compound & space group & case & functional & remark & result & observed \\
\hline
ilmenite-type ZnSiO₃ & - & - & HSE06 & - & net moment 0.00 μB per atom & - \\
Mg4In5Ga & P-1 & - & r2SCAN+rVV10 & - & shear modulus 16 GPa; Young's modulus 44 GPa & - \\
Cs₂Zn₃S₄ & Ibam, no. 72 & - & the study of doping limits (r2SCAN+rVV10, against HSE06's band edges) & - & n-type doping limit below the conduction-band bottom 0.97 eV; p-type doping limit above the valence-band top 0.57 eV & - \\
InAl₃Sb₄ & P4̄3m, no. 215 & - & r2SCAN+rVV10 & - & volume 30.4 Å³ per atom & - \\
D1a MoNi₄ & - & Hᵢ & r²SCAN & in a cell of 15 atoms & binding energy of one added H atom 0.00 eV; volume that one added H atom takes up 2.1 Å³ & - \\
MoAs₂O₇ & P2₁/c, no. 14 & - & r²SCAN & - & density 4.07 g/cm³; energy above competing phases -1 meV/atom; cohesive energy 4.70 eV/atom & - \\
BaGe(AsO4)2 & C2/m & - & derived from HSE06, and from the study of self-trapping (r2SCAN, with the carrier's self-interaction removed), with any spin-orbit correction & - & calculated band gap, with any spin-orbit shift, less the depth of the self-trapped hole's level 2.97 eV & - \\
Nb4WSi3 & I4/mcm & (114) surface & r²SCAN & - & surface energy 2.48 J/m² & - \\
ScAl₃ & R3̄m, no. 166 & - & r²SCAN & - & bulk modulus 91 GPa & ScAl3 (L1_2, Pm-3m): bulk modulus 99 GPa (298 K) \\
Bi₄As₃Se & Pm, no. 6 & - & r2SCAN+rVV10 & - & density 8.55 g/cm³; energy above competing phases 58 meV/atom; cohesive energy 2.83 eV/atom; states at Fermi level 0.36 per eV per atom & - \\
NbNi₄(001) slab & Imma, no. 74 & - & RPA, on RPBE's structures & - & adsorption energy of CO in the RPA -1.50 eV & - \\
TiAl₂ & P6₃/mmc, no. 194 & - & r²SCAN & - & net moment 0.00 μB per atom & - \\
Cu₄SiP₈ & I4₁/a, no. 88 & - & derived from HSE06, and from the study of doping limits (r2SCAN+rVV10, against HSE06's band edges) & - & span between the two doping limits 1.28 eV & - \\
Sr2Cd6Sn3 & P-62m & - & r2SCAN+rVV10 & - & volume 26.9 Å³ per atom & - \\
PtTe5 & P2/m & - & r²SCAN & - & volume 30.1 Å³ per atom & - \\
In₃AlP₄ & P4̄3m, no. 215 & - & r2SCANh & - & volume 24.1 Å³ per atom & - \\